At the DFT (r2SCAN) level, SrZnOSe (Cmc21) shows a largest linear electro-optic coefficient of 1.46 pm/V, a largest EO figure of merit n³r of 13.2 pm/V and a largest electro-optic n³r normalised to the permittivity along the field of 1.66 pm/V.

According to DFT (r2SCAN), Al1 Ba3 O5 (I4/mcm, no. 140) has an average volume per atom of 17 Å3/atom.

At the r2SCAN with spin–orbit coupling level, FeAsP (P21/c) (remark: The undoped crystal's own electrons and holes change the coefficient by 10 μV/K or more up to 10¹⁹ per cm³ at 600 K and up to 10²⁰ at 900 K, and the second set's often at heavier doping and lower temperature too. Those values, of which some even have their sign reversed, hang on the gap, and on giving electrons and holes the same relaxation time. r2SCAN usually makes a gap too narrow) shows an intrinsic σ/τ along the most conductive axis at 300 K of 0.00015 ×10¹⁸ per Ω m s, an intrinsic σ/τ along the most conductive axis at 600 K of 0.090 ×10¹⁸ per Ω m s, an intrinsic σ/τ along the most conductive axis at 900 K of 0.92 ×10¹⁸ per Ω m s, an undoped electrical conductivity over relaxation time along the second principal axis at 300 K of 0.00010 ×10¹⁸ per Ω m s, an undoped electrical conductivity over relaxation time along the second principal axis at 600 K of 0.072 ×10¹⁸ per Ω m s and an undoped electrical conductivity over relaxation time along the second principal axis at 900 K of 0.80 ×10¹⁸ per Ω m s.

At the DFT (r2SCAN) level, cubic AlP (remark: signs depend on the cell's orientation) shows a piezoelectric matrix element e14 (stress-charge form) of 0.00 C/m².